DFT results

- C14H12N6S2 in P-1: r2SCAN+rVV10 mean net atomic charge of C from Bader analysis 0.28 e, mean net atomic charge of H from Bader analysis 0.11 e, mean net atomic charge of N from Bader analysis -0.97 e, mean net atomic charge of S from Bader analysis 0.25 e
- PbAcO$_2$Br in I4mm, no. 107: r2SCAN+rVV10 mean net atomic charge of Pb from Bader analysis 1.29 e, mean net atomic charge of Ac from Bader analysis 2.21 e, mean net atomic charge of O from Bader analysis -1.35 e, mean net atomic charge of Br from Bader analysis -0.79 e
- C$_{13}$H$_{10}$N$_2$O$_4$ in P$\bar{1}$, no. 2: r2SCAN+rVV10 mean net atomic charge of C from Bader analysis 0.03 e, mean net atomic charge of H from Bader analysis 0.09 e, mean net atomic charge of O from Bader analysis -0.50 e, mean net atomic charge of N from Bader analysis 0.35 e
- K$_3$PuZr$_2$Te$_6$ in C2/m, no. 12: r2SCAN+rVV10 mean net atomic charge of K from Bader analysis 0.78 e, mean net atomic charge of Pu from Bader analysis 1.47 e, mean net atomic charge of Zr from Bader analysis 1.71 e, mean net atomic charge of Te from Bader analysis -1.20 e
- Sr$_2$LuPaO$_6$ in P2$_1$/c, no. 14: r²SCAN mean net atomic charge of Sr from Bader analysis 1.61 e, mean net atomic charge of Lu from Bader analysis 2.19 e, mean net atomic charge of Pa from Bader analysis 2.89 e, mean net atomic charge of O from Bader analysis -1.38 e
- C$_6$H$_7$BrClN in Pca2$_1$, no. 29: r2SCAN+rVV10 mean net atomic charge of C from Bader analysis 0.06 e, mean net atomic charge of H from Bader analysis 0.26 e, mean net atomic charge of N from Bader analysis -1.18 e, mean net atomic charge of Br from Bader analysis -0.72 e, mean net atomic charge of Cl from Bader analysis -0.26 e
- V$_2$Pt$_9$Ag in P4/mmm, no. 123: r²SCAN mean net atomic charge of V from Bader analysis 1.44 e, mean net atomic charge of Pt from Bader analysis -0.35 e, mean net atomic charge of Ag from Bader analysis 0.28 e
- TaFeCo in Imma, no. 74: r²SCAN mean net atomic charge of Ta from Bader analysis 0.90 e, mean net atomic charge of Fe from Bader analysis -0.27 e, mean net atomic charge of Co from Bader analysis -0.63 e